DFT results

Calculations on HCHO(ad) → HCO(ad) + H(ad) on Cp/Ir(111) (Cp precoverage 1.9 × 10¹⁴ cm⁻²) (in-plane cell area 1.61 nm²) with r2SCAN+rVV10//rev-vdW-DF2 (remark: not checked against measurements; the layer has a lower arrangement that the search missed) yield a reaction energy (each species adsorbed separately) of -0.67 eV.

With harmonic transition-state theory on r2SCAN+rVV10//rev-vdW-DF2, we obtain for the TiBr3–Br bond-breaking step TiBr4* → TiBr3* + Br* on Al-terminated Al3Ti(110) with 7.1 CH3 nm⁻² preadsorbed (in-plane cell area 1.4 nm²) (remark: the same calculation in rev-vdW-DF2 missed its lab check on clean surfaces' barriers; the layer has a lower arrangement that the search missed; the search may have missed a lower arrangement of the layer; the layer is metastable; getting through the layer probably has a higher barrier; may be too fast, as any rise to the separated fragments isn't counted) a log10 of the reaction probability per collision from the gas (300 °C, if the layer doesn't block it) of -10.4.

Calculations on Al(C2H5)3* → Al(C2H5)2* + C2H5* on the (111) face of Al3Sc, Al/Sc-terminated, with 2.5 Cp nm⁻² preadsorbed (in-plane cell area 2.03 nm²) with harmonic transition-state theory on optB88-vdW//rev-vdW-DF2 (remark: the same calculation in rev-vdW-DF2 missed its lab check on clean surfaces' barriers; any barrier to entering the layer is left out; may be too fast, as any rise to the separated fragments isn't counted) yield a log10 of the reaction probability per collision from the gas (300 °C, if the layer doesn't block it) of -0.5.

Calculations on BP (F-43m) with Mg on 6.25% of the B sites (2.7×10²¹ cm⁻³) (periodic array of neutral dopants, at the undoped r2SCAN lattice, no spin-orbit coupling) with LAK on r2SCAN geometries (remark: not checked against measurements) yield a computed band gap of the undoped host of 1.767 eV.

Calculations on a surface Hf atom (bonded to 4 O and 2 F, and to F of the adsorbate; 3.3 Å below the adsorbate-free surface's top heavy atom) beside intact adsorbed MoF6 on non-crystalline HfO2 carrying 6.7 fluorine atoms per nm² of surface (coverage 0.84 × 10¹⁴ cm⁻²) with PBEsol ΔSCF on r2SCAN+rVV10 geometries (remark: its lab check passed, but had no case like this; one small patch, and a learned potential made the glass; the surface is metastable, as it has a lower form; its calibration, in a metal, may not carry over; a bond of the surface opens; less sure for a transition metal in a compound) yield a core-level Hf 4f7/2 binding energy (from the vacuum level of the adsorbate-free surface, calibrated to one measured line) of 22.30 eV.

With HSE06 on r2SCAN geometries, we obtain for a Ga atom (bonded to 5 O; 3.46 Å from the defect) at an O vacancy (charge 0; the missing O was bonded to 3 Ga; nearest metals Ga at 1.7 Å, Ga at 2.2 Å, Ga at 2.2 Å, Ga at 3.4 Å and Ga at 3.5 Å) in amorphous In-Ga-O with In:Ga = 1:5 (remark: such values missed their lab check; a learned potential made the glass; includes a lasting rearrangement of the glass) a quadrupole coupling C_Q of ⁷¹Ga of 13.7 MHz.

Calculations on ruthenium impurity atoms dissolved in iridium monosilicide [No. 62] (rich limits from the elemental reference phases or the onset of spontaneous vacancy formation, neglecting secondary compound phases) with RPBE on r2SCAN geometries (remark: the same calculation in r2SCAN missed its lab check; this route is in doubt) yield an equilibrium activation energy of diffusion by Ir vacancies, from its most stable site (Ir-rich) of 4.21 eV and an equilibrium activation energy of diffusion by Ir vacancies, from its most stable site (Si-rich) of 2.88 eV.

With DFT (LDA), we obtain for an α-In2Se3-type monolayer of AlGaSeTe2 (Te-Al-Se-Ga-Te from the bottom) (the polar form is the one with its fourfold metal below, in a form that is polar, but stacked as AbBaC, on its own relaxed lattice) (remark: not checked against measurements; the gap closes away from the polar form, so it's sensitive to the k-mesh; the polar form is unstable) an energy relative to the polar form of 13.58 meV per 5-atom cell.

With hybrid DFT (HSE06), we obtain for a complex of B incorporated on the Ga sublattice and the Ga vacancy (B_Ga–V_Ga) in gallium nitride (most favourable atomic arrangement for each defect charge) (remark: the spin is unsure; not checked against measurements) a transition level above valence band (0/-1) of 1.42 eV, a pressure coefficient of the transition level's height above the valence band (0/-1) of -1 meV/GPa and a pressure coefficient of the transition level's depth below the conduction band (0/-1) of 39 meV/GPa.

With harmonic transition-state theory on rev-vdW-DF2, we obtain for the reaction W(CO)4* → W(CO)3* + CO* on W(110) (remark: this method missed its lab check on barriers) a log10 of the backward rate constant in s⁻¹ (300 °C, per site at unit coverages) of 3.6.

Calculations on gallium impurity atoms dissolved in rhodium aluminide [No. 221] (rich limits from the elemental reference phases or the onset of spontaneous vacancy formation, neglecting secondary compound phases) with optB86b-vdW on r2SCAN geometries (remark: the same calculation in r2SCAN missed its lab check) yield an equilibrium activation energy of diffusion by Al vacancies, from its most stable site (Rh-rich) of 1.88 eV and an equilibrium activation energy of diffusion by Al vacancies, from its most stable site (Al-rich) of 3.61 eV.

Calculations on the reaction Pt(CH3)3(Cp)* → Pt(CH3)2(Cp)* + CH3* on Si-terminated PtSi(011) (axes b < a < c) precovered with 17.7 Pt per nm² (in-plane cell area 1.58 nm²) with harmonic transition-state theory on RPBE//rev-vdW-DF2 (remark: an adsorbed state may be short-lived; the barrier may be far too high, as the path may not begin at the reactant's lowest pose; may be too fast, as any rise to the separated fragments isn't counted) yield a log10 of the forward rate constant in s⁻¹ (200 °C) of 2.2, a log10 of the forward rate constant in s⁻¹ (300 °C) of 4.3 and a log10 of the forward rate constant in s⁻¹ (400 °C) of 5.7.

Calculations on the reaction Mo((CH3)3CN)2(N(CH3)2)2* → Mo((CH3)3CN)2(CH3NCH2)(N(CH3)2)* + H* on Mo(321) precovered with 16.2 B per nm² (1.67 nm² cell) with RPBE//rev-vdW-DF2 (remark: an adsorbed state may be short-lived; the barrier may be far too high, as the path may not begin at the reactant's lowest pose; only an estimate, as no saddle converged) yield an activation barrier from the adsorbed reactant of 1.51 eV.

With HSE06 ΔSCF on r2SCAN+rVV10 geometries, we obtain for a Cl atom (in Cl2HSi; bonded to Si; Cl-Si 2.03 Å) of reacted SiHCl3 (split into Cl2HSi (on O) and Cl (on Zn)) on wurtzite ZnO(10-10) face after fluorination to 11.9 F atoms per nm² (coverage 0.75 × 10¹⁴ cm⁻²) (remark: not checked against measurements; the surface is metastable, as it has a lower form; other products may be lower) a core-level Cl 2p3/2 binding-energy shift (relative to Cl bonded to Si in gaseous SiHCl3) of 0.23 eV.

With rev-vdW-DF2, we obtain for a bilayer of WSiGeN4 (N-Ge-N-W-N-Si-N from the bottom) on MoSi2N4 in AbBcBbA AbBcBbA stacking (sites lettered from the bottom, anions in capitals, strained to a common lattice) (remark: not checked against measurements) an energy relative to AbBcBbA BcCaCcB stacking of 59.27 meV per unit cell, an interlayer spacing between the facing atomic planes of 3.436 Å and an electrostatic potential step (vacuum above minus below) of 539.4 mV.

With r2SCAN ΔSCF on r2SCAN+rVV10 geometries, we obtain for a surface Ti atom (bonded to 9 Ti, and to Cl of the adsorbate; level with the adsorbate-free surface's top heavy atom; one of 5 alike) beside the adsorbed product of the step WCl5 → WCl4* + Cl* on adsorbate-free Ti(0001) (coverage 0.84 × 10¹⁴ cm⁻²) (remark: its lab check passed, but had no case like this; the product may have lower forms) a core-level Ti 2p3/2 binding energy (from the Fermi level, calibrated to one measured line) of 453.75 eV, a core-level Ti 2p3/2 binding-energy shift (relative to the substrate's own line) of 0.02 eV, an initial-state part of the Ti 2p3/2 shift (relative to the substrate's own line) of 0.15 eV and a final-state (screening) part of the Ti 2p3/2 shift (relative to the substrate's own line) of -0.13 eV.